Calculated properties

SrTiN2 (No. 14) by DFT (r2SCAN) => net magnetic moment μ 0.00 μ_B/atom
BaTa2Se4 (No. 25) by r²SCAN+rVV10 => modulus of rigidity 34.6 GPa, elastic modulus 89.4 GPa
CrSbF8 (No. 15) by r²SCAN+U+rVV10 (remark: the magnetic order is undecided) => net magnetic moment μ 0.30 μ_B/atom
EuYbGa4 (No. 187) by DFT (r2SCAN) => net magnetic moment μ 0.00 μ_B/atom
pyrite-type RuS2 (No. 205) by DFT (r2SCAN) => volumetric mass density 6.14 g/cm^3, atomization energy per atom 4.77 eV per atom; vs experiment: density = 6.14 g/cm³ (C2 type), cohesive energy = 4.87 eV per atom (heats of formation)
Sr3BiCrO3 (P63/m) by DFT (r2SCAN) => volumetric mass density 5.52 g/cm^3, atomization energy per atom 4.77 eV per atom
weberite-type Na2Te2O7 by an optimally tuned hybrid (PBE-based) => tuned short-range Fock exchange fraction α 28.3 %, ⟨r²⟩ − ⟨r⟩² of the Wannier function used for tuning 0.90 Å²
Eu2SiS4 (No. 70) by DFT (PBE) => volumetric mass density 4.15 g/cm^3, energy relative to the most stable decomposition products 36 meV atom⁻¹, atomization energy per atom 4.46 eV per atom, total density of states (TDOS) at EF 0.09 per eV per atom; vs experiment: Eu2SiS4 (monoclinic, P21/m): density = 4.561 g/cm³ (single crystal, calculated from X-ray cell)
Tl2PbO2 (P-3m1) by DFT (PBEsol) => average volume per atom 20.4 Å^3/atom
LiVO2 (No. 8), treated as non-magnetic by DFT (r2SCAN) => average volume per atom 8.4 Å^3/atom
MgPd2Cd (I4/mmm) by DFT (r2SCAN) => average volume per atom 16.3 Å^3/atom
Dy2NiO4 (No. 55) by r²SCAN+U (remark: 4f moments left out) => net magnetic moment μ 0.00 μ_B/atom
MgV2B6 (No. 166) by DFT (r2SCAN) => modulus of rigidity 242 GPa, elastic modulus 546 GPa
YSiBO5 (No. 144) by DFT (r2SCAN) => average volume per atom 10.5 Å^3/atom
Li2MnOS (No. 51) by DFT (r2SCAN) => volumetric mass density 3.18 g/cm^3, energy relative to the most stable decomposition products 12 meV atom⁻¹, atomization energy per atom 4.09 eV per atom
Pd2RhSe6 (No. 148) by DFT (r2SCAN) => heat of formation -0.37 eV per atom
Ni2TlAs2 (I4/mmm) by r²SCAN+rVV10 => volumetric mass density 8.16 g/cm^3, energy relative to the most stable decomposition products 90 meV atom⁻¹, atomization energy per atom 3.82 eV per atom, total density of states (TDOS) at EF 0.52 per eV per atom
Li2VOF4 (No. 63) by r²SCAN+U (remark: the magnetic order is undecided) => net magnetic moment μ 0.12 μ_B/atom
IrTe6Br3 (R-3c) by hybrid DFT (HSE06) => calculated energy band gap 1.69 eV
Li4PbO4 (No. 215) by a learned potential, harmonic, on a structure that the potential relaxed and DFT didn't => MLIP-predicted lowest ω_opt(Γ) (< 0 if imaginary) 193 cm^-1, ω_max(Γ) (MLIP, no LO-TO splitting) 682 cm^-1, lowest vibrational wavenumber among modes that double the unit cell (machine-learned force field, negative when imaginary) 64 cm^-1, wavenumber of the largest imaginary mode from a machine-learned force field (written as negative, 0 if absent) 0 cm^-1, highest phonon frequency from a machine-learned interatomic potential 742 cm^-1, average phonon frequency from a machine-learning interatomic potential 407 cm^-1
Mn(OH)Cl (No. 186) by r²SCAN+U => average volume per atom 13.9 Å^3/atom
RhPSe (No. 29) by G₀W₀@r²SCAN => lowest direct Eg^QP (G0W0 from r2SCAN) 2.20 eV, Eg,dir − Eg (G0W0 on r2SCAN) 0.42 eV
VW2P (No. 121) by DFT (r2SCAN) => heat of formation -0.38 eV per atom
Na2BeP2 (No. 113) by r²SCAN+rVV10 => average volume per atom 16.9 Å^3/atom